Computed values

We ran HISS on a MoCoP(100) slab [Pnma, no. 62] (5.7 Å thick) and found that its work function is 5.07 eV.

We ran GGA-PBEsol on a (010) film of LiFePb2O6 (about 8 Å thick (on the ordered crystal's own axes), with Sn for the outermost Pb) and found that its work function is 5.10 eV.